Computed values

O3≡Si• dangling bond near the SiO2/Si(110) interface, 4.3 Å into the amorphous SiO2 from interface 2, total charge 0, reaction: Si• + HF → Si-F + H by RPBE (remark: one path at one site in one model; may include a change elsewhere in the stack; not checked against measurements) → E(separated products) − E(separated reactants) -0.58 eV